rock-salt YBi (Fm-3m) was studied in PET-OMat-S (machine-learned potential), where its longitudinal acoustic velocity (polycrystalline average) equals 3.329 km s⁻¹, its v_t (polycrystal) equals 1.833 km s⁻¹ and its elastic Debye temperature θ_D equals 191.8 K.

Experiment gives CaO (Fm-3m) a longitudinal speed of sound of 8.15 km/s (rock salt, polycrystal), a transverse speed of sound of 4.905 km/s (300 K, isotropic average from elastic moduli) and a Debye temperature of 671 K (300 K, from elastic constants). rock-salt calcia (Fm3̄m) was studied in DFT-r2SCAN, where its longitudinal acoustic velocity (polycrystalline average) equals 8.186 km s⁻¹, its v_t (polycrystal) equals 4.927 km s⁻¹ and its elastic Debye temperature θ_D equals 676.7 K.

Within PET-OMAD-S (machine-learned potential), intermetallic RuRhZnSn (F4̄3m) is found to have a longitudinal acoustic velocity (polycrystalline average) of 5.239 km s⁻¹, a v_t (polycrystal) of 2.796 km s⁻¹ and an elastic Debye temperature θ_D of 380.0 K.

Within DFT-PBEsol, intermetallic MnNiCu₂ (I4̄m2) is found to have a longitudinal acoustic velocity (polycrystalline average) of 5.599 km s⁻¹, a v_t (polycrystal) of 2.965 km s⁻¹ and an elastic Debye temperature θ_D of 438.3 K.

SnGeSi4N8 (Pm) was studied in MACE-MPA-0 (machine-learned potential), where its longitudinal acoustic velocity (polycrystalline average) equals 8.078 km s⁻¹, its v_t (polycrystal) equals 4.370 km s⁻¹ and its elastic Debye temperature θ_D equals 637.2 K.

As measured, Se (amorphous) has a longitudinal speed of sound of 1.84 km/s (290 K) and a transverse speed of sound of 0.96 km/s (290 K). As measured, Se (trigonal, P3121) has a Debye temperature of 151 K (measured at about half the Debye temperature). Within PET-MAD-S 1.6 (machine-learned potential), elemental selenium (Pm3̄m) is found to have a longitudinal acoustic velocity (polycrystalline average) of 4.061 km s⁻¹, a v_t (polycrystal) of 1.737 km s⁻¹ and an elastic Debye temperature θ_D of 207.5 K.

Sc₄Al₂As₅Se (P1) was studied in DFT-r2SCAN, where its longitudinal acoustic velocity (polycrystalline average) equals 5.370 km s⁻¹, its v_t (polycrystal) equals 3.085 km s⁻¹ and its elastic Debye temperature θ_D equals 375.4 K.

Within DFT-r2SCAN, yttrium titanium oxide (YTi₃O₆) (R3) is found to have a longitudinal acoustic velocity (polycrystalline average) of 7.750 km s⁻¹, a v_t (polycrystal) of 3.776 km s⁻¹ and an elastic Debye temperature θ_D of 564.2 K.

InGa2BNP3 (P1) was studied in DFT-PBEsol, where its longitudinal acoustic velocity (polycrystalline average) equals 6.330 km s⁻¹, its v_t (polycrystal) equals 3.587 km s⁻¹ and its elastic Debye temperature θ_D equals 467.8 K.

Within PET-OMAD-S (machine-learned potential), Cu3Au-type Mg₃In is found to have a longitudinal acoustic velocity (polycrystalline average) of 4.179 km s⁻¹, a v_t (polycrystal) of 2.243 km s⁻¹ and an elastic Debye temperature θ_D of 266.1 K.

intermetallic Fe₃InSn₂ (Cmmm) was studied in DFT-r2SCAN (remark: not the ground state), where its longitudinal acoustic velocity (polycrystalline average) equals 4.627 km s⁻¹, its v_t (polycrystal) equals 2.724 km s⁻¹ and its elastic Debye temperature θ_D equals 342.0 K.

full-Heusler Ba₂AuSb was studied in DFT-HSE06, where its longitudinal acoustic velocity (polycrystalline average) equals 2.890 km s⁻¹, its v_t (polycrystal) equals 1.655 km s⁻¹ and its elastic Debye temperature θ_D equals 166.6 K.

Within PET-OMat-S (machine-learned potential), intermetallic NbFeIrAl (F4̄3m) is found to have a longitudinal acoustic velocity (polycrystalline average) of 5.054 km s⁻¹, a v_t (polycrystal) of 1.906 km s⁻¹ and an elastic Debye temperature θ_D of 264.2 K.

TiRhAs (F-43m) was studied in DFT-r2SCAN, where its longitudinal acoustic velocity (polycrystalline average) equals 5.822 km s⁻¹, its v_t (polycrystal) equals 2.862 km s⁻¹ and its elastic Debye temperature θ_D equals 373.8 K.

Within DFT-PBEsol, Sc₂ZrTaNi₈Ga₄ (Imm2) is found to have a longitudinal acoustic velocity (polycrystalline average) of 5.410 km s⁻¹, a v_t (polycrystal) of 2.777 km s⁻¹ and an elastic Debye temperature θ_D of 385.9 K.

Within DFT-r2SCAN, intermetallic CrCoIr₂ (P4/mmm) (remark: doubtful) is found to have a longitudinal acoustic velocity (polycrystalline average) of 5.011 km s⁻¹, a v_t (polycrystal) of 3.001 km s⁻¹ and an elastic Debye temperature θ_D of 418.8 K.

Within MACE-MPA-0 (machine-learned potential), rubidium cadmium nickel fluoride (Rb₂CdNiF₆) (Fm3̄m) (remark: not the ground state) is found to have a longitudinal acoustic velocity (polycrystalline average) of 4.534 km s⁻¹, a v_t (polycrystal) of 2.568 km s⁻¹ and an elastic Debye temperature θ_D of 335.7 K.

Within DFT-PBEsol, Hf2TiCrC4 (C2/m) is found to have a longitudinal acoustic velocity (polycrystalline average) of 7.063 km s⁻¹, a v_t (polycrystal) of 4.272 km s⁻¹ and an elastic Debye temperature θ_D of 639.1 K.

Within DFT-PBEsol, BaSrMgS₂I₂ (I4mm) is found to have a longitudinal acoustic velocity (polycrystalline average) of 3.709 km s⁻¹, a v_t (polycrystal) of 2.058 km s⁻¹ and an elastic Debye temperature θ_D of 220.5 K.

MgBeSi2As3P (P1) was studied in DFT-PBEsol, where its longitudinal acoustic velocity (polycrystalline average) equals 6.042 km s⁻¹, its v_t (polycrystal) equals 3.377 km s⁻¹ and its elastic Debye temperature θ_D equals 409.5 K.

Within PET-OMat-S (machine-learned potential), InAl₂Ga₃PAs₅ (Cm) is found to have a longitudinal acoustic velocity (polycrystalline average) of 4.966 km s⁻¹, a v_t (polycrystal) of 2.870 km s⁻¹ and an elastic Debye temperature θ_D of 328.3 K.

zinc-blende beryllium selenide (F4̄3m) was studied in DFT-PBEsol, where its longitudinal acoustic velocity (polycrystalline average) equals 5.916 km s⁻¹, its v_t (polycrystal) equals 3.527 km s⁻¹ and its elastic Debye temperature θ_D equals 452.7 K.

Within DFT-r2SCAN, NbV3Cr2Co2 (I4mm) (remark: doubtful) is found to have a longitudinal acoustic velocity (polycrystalline average) of 5.711 km s⁻¹, a v_t (polycrystal) of 2.861 km s⁻¹ and an elastic Debye temperature θ_D of 407.7 K.

intermetallic MoCoGa (I4mm) was studied in DFT-PBEsol, where its longitudinal acoustic velocity (polycrystalline average) equals 5.984 km s⁻¹, its v_t (polycrystal) equals 3.125 km s⁻¹ and its elastic Debye temperature θ_D equals 444.5 K.